Calculated properties

| crystal | symmetry | case | theory | remark | result |
|---|---|---|---|---|---|
| L11 CuPt | No. 166 | (11-20)-plane biaxial strain: +4.5% | MEAM (force field) | without LO-TO splitting | highest zone-center phonon frequency 128 cm-1 |
| PdP2S6 | Pmna | - | r2SCAN meta-GGA | - | static dielectric constant 8.9 |
| Ti2SiC | R3m | - | PET-OMat-S (machine-learned potential) | - | formation energy -0.78 eV/atom |
| cubic IrNb₆Pt | No. 200 | - | vdW-DF2 | - | calculated band gap 0.00 eV |
| Na3Tl2InO6 | C2/m | - | TASK | - | hole mass (harmonic mean over directions) 1.371 m_e |
| orthorhombic Al₄AsP₂Sb | No. 38 | - | vdW-DF-cx | - | mean electron effective mass 0.28 m_e |
| monoclinic Ge₂I₆Mn | No. 12 | - | r2SCAN+rVV10 | - | lowest optical phonon at the zone centre (negative if imaginary) 38.57 cm⁻¹ |
| rhombohedral Al₃N₇Sc₄ | No. 160 | - | r2SCAN meta-GGA | - | formation energy -1.79 eV/atom |
| MgHfAgZn | F-43m | - | GGA-PBEsol | - | bulk modulus 102 GPa |
| orthorhombic AlTaTiW | No. 47 | - | HSE06 hybrid DFT | without LO-TO splitting | highest zone-center phonon frequency 358 cm-1 |
| tetragonal AlAuTi | No. 107 | - | r2SCAN-L | - | volume 16.3 Å³/atom |
| monoclinic Ag₂Tl | No. 8 | in the Ag₂Al lattice | HSE06 hybrid DFT | - | calculated band gap 0.00 eV |
| Ta3Ni | Pm-3n | - | WC | - | density of states within about 0.2 eV of the Fermi level 0.978 states/eV per atom |
| TaSi4C5 | P3m1 | - | SCAN | - | density of states within about 0.2 eV of the Fermi level 0.262 states/eV per atom |
| monoclinic ordered Hg₀.₇₅Zn₀.₂₅Te | No. 6 | - | Stillinger-Weber (force field) | - | elastic Debye temperature 151.6 K |
| LiPbCl3 | Pm | - | TASK | - | calculated band gap 5.37 eV |
| orthorhombic CuNbPdRu | No. 47 | - | HSEsol | - | density of states within about 0.2 eV of the Fermi level 0.173 states/eV per atom; mean Fermi velocity 5.584 10⁵ m/s |
| Be2CuAlTe4 | I-42m | - | r2SCAN meta-GGA | without LO-TO splitting | highest zone-center phonon frequency 466 cm-1 |
| tetragonal CoMo₂Ti₃ | No. 123 | - | PET-OMat-S (machine-learned potential) | - | volume 14.9 Å³/atom |
| NiAgAl2 | Fm-3m | - | HSE12s | without LO-TO splitting | highest zone-center phonon frequency 273 cm-1 |
| trigonal As₂Na₂Th | No. 164 | (11-20)-plane biaxial strain: +1.2% | GGA-PBEsol | - | calculated band gap 1.20 eV |
| TaVPt6 | Cmmm | +0.8% biaxial strain in the (001) plane | HSE12s | - | density of states within about 0.2 eV of the Fermi level 0.434 states/eV per atom; spin polarisation near the Fermi level 17.76 %; largest spin moment on one atom 1.905 μB; energy relative to the unstrained cell 34.47 meV/atom; mean in-plane stress, positive in tension 3.759 GPa |
| tetragonal Hf₄W | No. 87 | - | r2SCAN meta-GGA | - | lowest optical phonon at the zone centre (negative if imaginary) 52.47 cm⁻¹ |
| tetragonal Sr₂Y | No. 139 | in the Sr₂Ca lattice | GGA-PBEsol | - | mean distance to the nearest neighbour 3.882 Å; mean distance from the Y site to its 12 nearest neighbours 3.956 Å |
| tetragonal GeMo₂Si₇W₂ | No. 107 | at a pressure of 4.5 GPa | HISS+SOC | - | calculated band gap 0.00 eV |
| orthorhombic Al₄Mo₃Rh | No. 65 | in the Ru₃RhAl₄ lattice | r2SCAN meta-GGA | - | density of states within about 0.2 eV of the Fermi level 0.619 states/eV per atom |
| MgCdCuInSe4 | Cm | - | r2SCAN meta-GGA | - | density 5.027 g/cm³; mean distance to the nearest neighbour 2.513 Å; lattice constant a 15.49 Å; lattice constant b 4.199 Å; lattice constant c 7.240 Å; β of the conventional cell 117.7 ° |
| orthorhombic CdHg₂STe₃Zn | No. 38 | -2.4% biaxial (001) strain at constant perpendicular cell length | DFT-LDA | - | calculated band gap 0.00 eV |
| hexagonal As₂CuSr₂Zn | No. 187 | - | PET-MAD-S 1.6 (machine-learned potential) | - | volume 23.3 Å³/atom |
| tetragonal Al₄Pd₅Zn | No. 123 | - | r2SCAN meta-GGA | - | density 8.276 g/cm³; mean distance to the nearest neighbour 2.626 Å; lattice constant a 3.043 Å; lattice constant c 15.29 Å; mean distance from the Zn site to its 14 nearest neighbours 2.827 Å |
| orthorhombic AsIn₅PSb₃ | No. 44 | at a pressure of 1 GPa | HISS+SOC | - | volume 30.5 Å³/atom |
| rhombohedral C₃Nb₃Zr | No. 160 | at a pressure of 4.5 GPa | PET-OMat-S (machine-learned potential) | - | volume 12.9 Å³/atom |